Crystal  Space group  Theory  Result
Ba2SrB2O6  R-3m  AM05  electron effective mass m* 0.54 m₀
Ba2OSnSr  P4/mmm  SevenNet-0 (machine-learned potential)  VRH shear modulus G 18.24 GPa; polycrystalline Young's modulus (Hill) 47.59 GPa; highest Gamma-point phonon wavenumber of the calculated cell 231.2 1/cm; ν (Hill average) 0.305; isotropic aggregate V_P 3.535 km s⁻¹; aggregate shear-wave velocity V_S 1.874 km s⁻¹